{"formula": "Co at the Σ11 (113)[1-10] symmetric tilt grain boundary in fcc Ir", "case": "one solute atom per 0.86 nm²", "xc": "DFT (PBEsol)", "remark": "the same calculation in r2SCAN missed its lab check", "segregation energy from a substitutional site in bulk Ir (negative if bound) (most stable site) [eV]": -0.11}